Computed values

1. Cu3Al [Pmmm]: PBEsol electron-phonon coupling strength λ 0.234, electron mean free path λ (300 K) 20.00 nm